Simulation summary

Task: estimate the B2GP-PLYP-D3(BJ)//ωB97X-D3(BJ) result for gaseous TiCl3(OSiMe3) (name: trichloro(trimethylsiloxo)titanium) (remark: not checked against measurements).
Answer: VIE 10.77 eV, IE_ad 9.64 eV, vertical electron affinity 1.38 eV, EA (adiabatic) 2.12 eV and first VDE of the corresponding monoanion 2.69 eV

Task: estimate the r2SCAN-D4//ωB97X-D3(BJ) result for gaseous SiMe2(SiH3) (name: dimethyl(silyl)silicon) (remark: not checked against measurements).
Answer: VIE 7.46 eV, IE_ad 6.64 eV, vertical electron affinity 0.57 eV, EA (adiabatic) 1.20 eV and first VDE of the corresponding monoanion 1.77 eV

Q: What does r2SCAN-D4//ωB97X-D3(BJ) give for gaseous HfCl(NH3) (name: amminechlorohafnium) (remark: not checked against measurements)?
A: The VIE is 5.84 eV, the IE_ad is 5.75 eV and the vertical electron affinity is 0.25 eV.

Task: estimate the PBE0-D3(BJ)//ωB97X-D3(BJ) result for gaseous SiF3(dmp) (name: (3-dimethylaminopropyl)trifluorosilane) (remark: not checked against measurements).
Answer: VIE 9.64 eV and adiabatic ionization energy (AIE) including structural rearrangement of the cation 7.71 eV